Computed values

crystal  case  theory  remark  result
reaction of H3PO4 with Cd(OH)(H2O)2–SeH (model compound for CdSe) that cleaves the Cd–Se linkage in aqueous solution  3 additional explicit waters, etchant concentration 1 mol L⁻¹, via initial coordination of the entering ligand to the metal, not the lowest route located  r²SCAN-D4/SMD//B3LYP-D4  this method missed its lab check; the metal has fewer neighbors than in many solids, so may react far more easily than its film; the metal may hold too few waters; ωB97M-V's barriers on metals are below measured ones  ΔG‡ at 25 °C (maximum rise in G from the reactants or any prior minimum) 51.2 kJ/mol
aqueous Si-C bond scission in Si(OSiH3)(OH)2-CH3 (low-k OSG cluster model) by 2 HF  associative reaction path, 1 M etchant as a preformed complex, 3 added explicit waters  ωB97M-V/SMD//B3LYP-D4  this method missed its lab check  ΔG‡ at 25 °C (maximum rise in G from the reactants or any prior minimum) 170.9 kJ/mol; log10 of the Eyring rate constant per bond (s⁻¹) at 25 °C and 1 M preassociated etchant -17.2
splitting of the Sn–N bond of SnF3-NHSn(OH)3 (a molecular model of the oxidised surface of tin nitride) on reaction with HF in water  microsolvated by 3 extra waters, 1 mol/L etchant, metal binds the entering ligand first  ωB97M-V/C-PCM//B3LYP-D4  this method missed its lab check; rough, as its top isn't a saddle; the metal has fewer neighbors than in many solids, so may react far more easily than its film; the metal may hold too few waters; ωB97M-V's barriers on metals are below measured ones; forms with a further bridge, which can be much lower, were left out  ΔG‡ at 25 °C (maximum rise in G from the reactants or any prior minimum) 88.2 kJ/mol; log10 of the reaction rate per bond in 1/s from the Eyring equation at 25 °C with 1 M etchant -2.7
HF2⁻-induced cleavage of the Si-C bond of SiF3-CH2F in water (cluster model of an as-deposited or plasma-treated low-k film)  3 added explicit waters, c(etchant) = 1 mol/L, along the associative path  r²SCAN-D4/SMD//B3LYP-D4  this method missed its lab check  ΔG‡ at 25 °C (maximum rise in G from the reactants or any prior minimum) 84.9 kJ/mol; log10 of the reaction rate per bond in 1/s from the Eyring equation at 25 °C with 1 M etchant -2.1
acid hydrolysis of the Si–O bond in the low-k organosilicate cluster model Si(CH3)(OH)2-OSiH3 by aqueous H3O⁺  2 added explicit waters, c(etchant) = 1 mol/L, along the associative path  LC-ωPBE-D3(BJ)/SMD//B3LYP-D4  this method missed its lab check; probably too high, as the hydronium must stay beside the bond  ΔG‡ at 25 °C (maximum rise in G from the reactants or any prior minimum) 89.8 kJ/mol; log10 of the reaction rate per bond in 1/s from the Eyring equation at 25 °C with 1 M etchant -2.9
Hf–N bond-breaking step in wet etching of surface-oxidized hafnium nitride by aqueous H2O2 (HfF3-NHHf(OH)3 cluster, no O–O scission)  microsolvated by 3 extra waters, 1 mol/L etchant, metal binds the entering ligand first  LC-ωPBE-D3(BJ)/SMD//B3LYP-D4  this method missed its lab check; the metal has fewer neighbors than in many solids, so may react far more easily than its film; the metal may hold too few waters; ωB97M-V's barriers on metals are below measured ones; forms with a further bridge, which can be much lower, were left out  ΔG‡ at 25 °C (maximum rise in G from the reactants or any prior minimum) 73.7 kJ/mol; log10 of the reaction rate per bond in 1/s from the Eyring equation at 25 °C with 1 M etchant -0.1
the aqueous cleavage of the Si-F bond of Si(OH)3-F by acid hydrolysis with H3O⁺  4 further explicit waters, etchant at 1 mol/L, associative path  ωB97M-V/C-PCM//B3LYP-D4  this method missed its lab check; probably too high, as the hydronium must stay beside the bond  ΔG‡ at 25 °C (maximum rise in G from the reactants or any prior minimum) 104.0 kJ/mol; log10 of the reaction rate per bond in 1/s from the Eyring equation at 25 °C with 1 M etchant -5.4
reaction of HF with Ge(OH)–OGeOH (model compound for GeO) that cleaves the Ge–O linkage in aqueous solution  3 additional explicit water molecules, 1 M etchant, associative mechanism, second alternative to the lowest pathway found  LC-ωPBE-D3(BJ)/SMD//B3LYP-D4  this method missed its lab check; rough, as a constrained structure stands in for a saddle  ΔG‡ at 25 °C (maximum rise in G from the reactants or any prior minimum) 30.6 kJ/mol
the aqueous cleavage of the Si-O bond of SiF-O at a bridgehead of the cage Si(OSiH2O)3SiH (a cluster model of SiO2) by F⁻  3 further explicit waters, etchant at 1 mol/L, associative path  ωB97M-V/SMD//B3LYP-D4  this method missed its lab check  ΔG‡ at 25 °C (maximum rise in G from the reactants or any prior minimum) 49.0 kJ/mol; log10 of the reaction rate per bond in 1/s from the Eyring equation at 25 °C with 1 M etchant 4.2; dilute-limit log k at 25 °C (k = second-order Eyring rate constant per bond in M⁻¹ s⁻¹) 4.2
reaction in which HO2⁻ in water oxidizes the silicon–silicon bond of the Si model cluster SiH2(OH)-SiF3  3 addl. explicit H2O, 1 M etchant, alt. path (not lowest found), stepwise oxidation  r²SCAN-D4/SMD//B3LYP-D4  this method missed its lab check  ΔG‡ at 25 °C (maximum rise in G from the reactants or any prior minimum) 50.4 kJ/mol
cleavage of the Si–H bond in the silicon cluster model SiH(SiH3)2–H by HF in aqueous solution  6 added explicit waters, c(etchant) = 1 mol/L, along the associative path  LC-ωPBE-D3(BJ)/SMD//B3LYP-D4  this method missed its lab check  ΔG‡ at 25 °C (maximum rise in G from the reactants or any prior minimum) 87.0 kJ/mol; log10 of the reaction rate per bond in 1/s from the Eyring equation at 25 °C with 1 M etchant -2.4
the aqueous oxidation of the Si-H bond of SiH3-H by H2O2 with HCl  3 further explicit waters, etchant at 1 mol/L, its parts already together, one-step oxidation  ωB97M-V/SMD//B3LYP-D4  this method missed its lab check  ΔG‡ at 25 °C (maximum rise in G from the reactants or any prior minimum) 147.7 kJ/mol; log10 of the Eyring rate constant per bond (s⁻¹) at 25 °C and 1 M preassociated etchant -13.1
aqueous cleavage of the Ge-O bond of Ge(OH)3-OSiH3 (a cluster model of SiGe's oxide) by oxalic acid  3 added explicit waters, c(etchant) = 1 mol/L, along the associative path  PBE0-D3(BJ)/SMD//B3LYP-D4  this method missed its lab check  ΔG‡ at 25 °C (maximum rise in G from the reactants or any prior minimum) 52.2 kJ/mol; log10 of the reaction rate per bond in 1/s from the Eyring equation at 25 °C with 1 M etchant 3.7
the aqueous cleavage of the Si-O bond of Si(OH)3-OAl(OH)3⁻ (a cluster model of a silicate of Al) by F⁻  3 further explicit waters, etchant at 1 mol/L, an alternative to the lowest path found, associative path  r²SCAN-D4/SMD//B3LYP-D4  this method missed its lab check; continuum solvation is poor at so high a charge; the metal has fewer neighbors than in many solids, so may react far more easily than its film; the metal may hold too few waters; forms with a further bridge, which can be much lower, were left out  ΔG‡ at 25 °C (maximum rise in G from the reactants or any prior minimum) 86.1 kJ/mol
aqueous reaction of OH⁻ and N(CH3)4⁺ with SiH(OH)2-NHSiH3 (a model cluster for Si3N4) that breaks the Si–N bond  associative reaction path, 1 M etchant as a preformed complex, 3 added explicit waters  LC-ωPBE-D3(BJ)/SMD//B3LYP-D4  this method missed its lab check; ωB97M-V's Si-N barriers are far below those from measured etch rates  ΔG‡ at 25 °C (maximum rise in G from the reactants or any prior minimum) 60.1 kJ/mol; log10 of the Eyring rate constant per bond (s⁻¹) at 25 °C and 1 M preassociated etchant 2.3
the aqueous cleavage of the B-O bond of [B(OH)3-OSiH3]⁻ (a cluster model of borosilicate glass) by HF  3 further explicit waters, etchant at 1 mol/L, dissociative path  PBE0-D3(BJ)/SMD//B3LYP-D4  this method missed its lab check  ΔG‡ at 25 °C (maximum rise in G from the reactants or any prior minimum) 40.5 kJ/mol; log10 of the reaction rate per bond in 1/s from the Eyring equation at 25 °C with 1 M etchant 5.7
Ge–N bond cleavage in GeF3-NH2 (a cluster model of an oxidized germanium nitride surface) by HF2⁻ in aqueous solution  3 added explicit waters, c(etchant) = 1 mol/L, along the associative path  r²SCAN-D4/SMD//B3LYP-D4  this method missed its lab check; another path, with a much lower barrier, may be taken instead  ΔG‡ at 25 °C (maximum rise in G from the reactants or any prior minimum) 69.9 kJ/mol; log10 of the reaction rate per bond in 1/s from the Eyring equation at 25 °C with 1 M etchant 0.5
Si(OH)-NH + HF reaction (aq, Si–N cleavage, corner site of the Si4(NH)6 cage model of silicon nitride, other corners bearing H)  with 3 extra explicit water molecules and 1 M etchant, via an associative route other than the lowest route identified  PBE0-D3(BJ)/SMD//B3LYP-D4  this method missed its lab check; ωB97M-V's Si-N barriers are far below those from measured etch rates  ΔG‡ at 25 °C (maximum rise in G from the reactants or any prior minimum) 29.1 kJ/mol
the aqueous cleavage of the Si-Ge bond of SiH(GeH3)2-GeH3 (a cluster model of SiGe) by NH2O⁻  3 further explicit waters, etchant at 1 mol/L, associative path  LC-ωPBE-D3(BJ)/SMD//B3LYP-D4  this method missed its lab check; ωB97M-V's barriers for Ge and SiGe are far above those from measured etch rates  ΔG‡ at 25 °C (maximum rise in G from the reactants or any prior minimum) 77.9 kJ/mol; log10 of the reaction rate per bond in 1/s from the Eyring equation at 25 °C with 1 M etchant -0.8
GeH(SiH3)2-H cluster modelling SiGe, with its Ge-H bond oxidized by H2O2 + HCl in aqueous solution  3 extra waters included explicitly, relative to the preassociated etchant at 1 M, single-step oxidation path  r²SCAN-D4/SMD//B3LYP-D4  this method missed its lab check; B3LYP-D4 and ωB97M-V disagree, so the saddle may be misplaced; ωB97M-V's barriers for Ge and SiGe are far above those from measured etch rates  ΔG‡ at 25 °C (maximum rise in G from the reactants or any prior minimum) 75.9 kJ/mol; log10 of the Eyring rate constant per bond (s⁻¹) at 25 °C and 1 M preassociated etchant -0.5
splitting of Ge(OH)3-SiH3 (model cluster for SiGe) at its Ge–Si bond by the HF2⁻ anion together with the NH4⁺ cation in aqueous medium  associative reaction path, 1 M etchant as a preformed complex, 3 added explicit waters  ωB97M-V/C-PCM//B3LYP-D4  this method missed its lab check; ωB97M-V's barriers for Ge and SiGe are far above those from measured etch rates  ΔG‡ at 25 °C (maximum rise in G from the reactants or any prior minimum) 166.7 kJ/mol; log10 of the Eyring rate constant per bond (s⁻¹) at 25 °C and 1 M preassociated etchant -16.4
reaction of F⁻(aq) with the low-k SiOCH model cluster Si(CH3)(OH)2-OSiH3 that breaks the Si–O bond  2 added explicit waters, c(etchant) = 1 mol/L, along the associative path  ωB97M-V/C-PCM//B3LYP-D4  this method missed its lab check  ΔG‡ at 25 °C (maximum rise in G from the reactants or any prior minimum) 47.8 kJ/mol; log10 of the reaction rate per bond in 1/s from the Eyring equation at 25 °C with 1 M etchant 4.4
aqueous-phase oxidation of In(OH)2(H2O)-SbH2 (a model cluster for InSb) with Br2 at the In-Sb bond  multistep oxidation in 1 M etchant with 3 extra explicit solvent waters  LC-ωPBE-D3(BJ)/SMD//B3LYP-D4  this method missed its lab check; the metal has fewer neighbors than in many solids, so may react far more easily than its film; the metal may hold too few waters; ωB97M-V's barriers on metals are below measured ones  ΔG‡ at 25 °C (maximum rise in G from the reactants or any prior minimum) 30.2 kJ/mol; log10 of the reaction rate per bond in 1/s from the Eyring equation at 25 °C with 1 M etchant 7.5
wet-etch step in which aqueous F⁻ breaks the Si-O bond of the SiO2 cluster model Si(OSiH3)F2-OSiH3  6 added explicit waters, c(etchant) = 1 mol/L, along the associative path  r²SCAN-D4/SMD//B3LYP-D4  this method missed its lab check  ΔG‡ at 25 °C (maximum rise in G from the reactants or any prior minimum) 37.2 kJ/mol; log10 of the reaction rate per bond in 1/s from the Eyring equation at 25 °C with 1 M etchant 6.3